Simulation summary

1T-niobium diselenide / r2SCAN+rVV10 / shortest Nb–Se distance: 2.60 Å
IrCo [No. 141], (101) facet, Co termination above Ir / r2SCAN meta-GGA / surface energy per unit area: 2.47 J/m²
Y2MgFeC [P4/mmm], (001) surface, ending in half a plane of MgFe over Y2C / r2SCAN meta-GGA / mean tensile surface stress (τ11 + τ22)/2: 1.8 N/m
Be12Au [No. 139], (101) facet, AuBe4 termination above Be / r2SCAN meta-GGA / work function: 4.76 eV